According to hybrid DFT (HSE06), YSc6N7 in Immm, #71 has a calculated widest gap near the Fermi level of 0.926 eV and a calculated gap between filled and empty levels of 0.926 eV.
At the rVV10 level, a neutral Ti vacancy in TiP2S6 in R3 (36-atom cell) (remark: doubtful: the moment doesn't fit the electron count, so bands are partly filled on this k-mesh) shows a calculated widest gap near the Fermi level of 1.001 eV and a calculated gap between filled and empty levels of 0.000 eV.